Calculated properties

Crystal, System, Functional, Remark, "Singlet–quintet electronic energy gap, E(singlet) − E(quintet) [eV]"
gaseous MoCl3(NCMe)2⁻, "quintet, in loosely held pieces, anion of: bis(acetonitrile)trichloromolybdenum", r²SCAN-D4//ωB97X-D3(BJ), "the singlet is spin-contaminated, so the true gap may differ much; a ground state's spin is unsure", 0.17